First-principles data

Q: What does RPBE on r2SCAN geometries give for interstitial Os in hexagonal TiB2 (titanium diboride) (P6/mmm) (remark: not checked against measurements; may not be converged with the cell's size; it pushes an atom of B off its site)?
A: The E_sol(Os) vs. bulk Os is 11.13 eV.

Task: estimate the PBEsol on r2SCAN geometries result for a substitutional Hf impurity at the Si site in cubic Mo3Si (trimolybdenum silicide) (Pm-3n) (remark: not checked against measurements).
Answer: dissolution energy of Hf with elemental bulk Hf and Si as reference states 2.38 eV

Q: What does r2SCAN give for an Li atom dissolved interstitially in amorphous Ni50Zr50 (initially placed in the largest voids and relaxed, averaged over sites) (remark: not checked against measurements; a learned potential made the glass)?
A: The E_sol vs. bulk Li is 0.72 eV.

Q: What does DD-PBE0 on r2SCAN geometries give for an Mg atom dissolved interstitially in amorphous Y2O3 (charge state 0, averaged over the lowest-energy site in each cell) (remark: not checked against measurements; a learned potential made the glass; charge or spin leaves the guest in some cells)?
A: The solution energy (atomic Mg reference) is -1.03 eV.

Q: What does RPBE on r2SCAN geometries give for Ca on Si's site in RuSi (Pm-3m) (remark: not checked against measurements; may not be converged with the cell's size)?
A: The dissolution energy of Ca with elemental bulk Ca and Si as reference states is 1.53 eV.

Task: estimate the r2SCAN result for a substitutional Sc impurity at the Ta site in hexagonal TaN (tantalum mononitride) (P-62m) (most stable of the symmetry-inequivalent sites) (remark: not checked against measurements; may not be converged with the cell's size).
Answer: dissolution energy of Sc with elemental bulk Sc and Ta as reference states -2.00 eV

Q: What does RPBE on r2SCAN geometries give for La on V's site in V2AlC (P63/mmc) (remark: not checked against measurements)?
A: The dissolution energy of La with elemental bulk La and V as reference states is 4.73 eV.

Q: What does r2SCAN+rVV10 on r2SCAN geometries give for an extra Be atom in organosilicate glass (SiCOH), CH2 bridge fraction 25% (total charge +1, EF halfway between the band edges, sample mean over cells with the metal at each cell's lowest-energy site) (remark: not checked against measurements; the glass is a bond-switching model)?
A: The E_sol vs. bulk Be is 1.94 eV and the solution energy (atomic Be reference) is -1.94 eV.

Task: estimate the r2SCAN on r2SCAN+rVV10 geometries result for one Cl2 molecule in vitreous GeSe2 (min.-energy site, 1 cell, d(center–nearest atom) = 2.97 Å in pristine glass, min. contact d(Cl···Se) = 2.90 Å) (remark: not checked against measurements; a learned potential made the glass; for the intact gas, which may also react with the glass).
Answer: solution energy (relative to the free gas, negative if bound) 0.13 eV

Task: estimate the r2SCAN result for a substitutional K impurity at the Ta site in tetragonal Ta4N5 (I4/m) (remark: not checked against measurements).
Answer: dissolution energy of K with elemental bulk K and Ta as reference states 5.11 eV

Task: estimate the RPBE on r2SCAN geometries result for Cr on Al's site in Ti2AlN (P63/mmc) (remark: not checked against measurements).
Answer: dissolution energy of Cr with elemental bulk Cr and Al as reference states 1.55 eV

Task: estimate the r2SCAN on r2SCAN+rVV10 geometries result for one H2O molecule in vitreous As2Se3 (min.-energy site, 1 cell, d(center–nearest atom) = 2.77 Å in pristine glass, min. contact d(H···Se) = 2.38 Å) (remark: not checked against measurements; a learned potential made the glass).
Answer: solution energy (relative to the free gas, negative if bound) -0.39 eV

Task: estimate the PBEsol on r2SCAN geometries result for magnesium interstitial in hydrogenated SiCN glass, 21 at.% hydrogen (charge state 0, averaged over the lowest-energy site in each cell) (remark: not checked against measurements; the glass is a bond-switching model; the guest binds to a flaw of the glass in some cells; the glass settled further in some cells).
Answer: E_sol vs. bulk Mg -1.05 eV and solution energy (atomic Mg reference) -2.76 eV

Q: What does r2SCAN+rVV10 on r2SCAN geometries give for an extra W atom in organosilicate glass (SiCOH) with one methyl group to three Si (charge +1, Fermi level at mid-gap, mean over cells' lowest sites) (remark: not checked against measurements; the glass is a bond-switching model)?
A: The E_sol vs. bulk W is 5.74 eV and the solution energy (atomic W reference) is -2.61 eV.

Q: What does r2SCAN give for a substitutional K impurity at the W site in tetragonal WSi2 (tungsten silicide) (I4/mmm) (Δμi ≤ 0 and vacancy E_f ≥ 0 as the only bounds on the rich limits, no limits from other compounds) (remark: not checked against measurements; may not be converged with the cell's size)?
A: The dissolution energy of K from bulk K (W-rich) is 8.39 eV and the dissolution energy of K from bulk K (Si-rich) is 7.45 eV.

Task: estimate the RPBE on r2SCAN geometries result for a substitutional Fe impurity at the N site in tetragonal Mo2N (dimolybdenum nitride) (I4_1/amd) (remark: not checked against measurements; the host's order may not be its lowest; the perfect host can distort, which makes this less sure).
Answer: solution energy of Fe relative to bulk Fe and N2 3.68 eV